At the PBEsol on r²SCAN+rVV10 geometries level, a wurtzite-phase Al$_{0.67}$Sc$_{0.33}$N (0001) layer between two grounded Ti-terminated TiN (111) contacts (8 cation planes thick, ordered alloy with zigzag chains of the rarer cation, rock-salt TiN strained to fit the film, abrupt single-domain model, polarized from bottom to top, with one added H atom in the layer of cation plane 6 from the bottom, one per 55 Å², neutral cell) (remark: not checked against measurements; the electrode is strained by up to 5.6%) shows an added-H formation energy with H$_2$ at 0 K as reference, no corrections of 0.98 eV.